DFT results

near-interfacial V_O in model 2 of an amorphous HfO₂/SiO₂ bilayer, both layers amorphous, 1.0 Å into the amorphous HfO2 from interface 1, total charge 0, reaction: the O vacancy + H2 → 2 H on its cations | DFT-r2SCAN (remark: one path at one site in one model; the H2 is bound to the site; not checked against measurements) | saddle-point energy relative to the neutral site and H₂ at infinite separation: 0.53 eV | EFS relative to neutral site + H₂(g): -0.78 eV